Computed values

| crystal | symmetry | method | volume [Å³/atom] |
|---|---|---|---|
| triclinic PdTcO5 | P1, #1 | r2SCAN+rVV10 | 16 |
| Ir2NiSi | I4/mcm | r2SCAN | 13 |
| rhombohedral CaSn2Bi2 | R-3m, #166 | r2SCAN+rVV10 | 32 |
| monoclinic MnPaO5 | C2/c, #15 | r2SCAN | 13 |
| LaMgCo | P-62m | r2SCAN | 23 |
| Cs2LaPu3O12 | C2/m | r2SCAN+U | 18 |
| tetragonal Ba2SrCr2O6 | I4/mmm, #139 | r2SCAN+U | 15 |
| tetragonal Sr5Mg4Ag | P4/mmm, #123 | r2SCAN | 35 |
| tetragonal YNiSiN | P4/nmm, #129 | r2SCAN | 14 |
| monoclinic SrZnV2O7 | P2_1/c, #14 | r2SCAN | 13 |
| rhombohedral Ba2Cu12Zn5 | R-3m, #166 | r2SCAN | 15 |
| monoclinic Cs2CeP2S7 | C2, #5 | r2SCAN+rVV10 | 30 |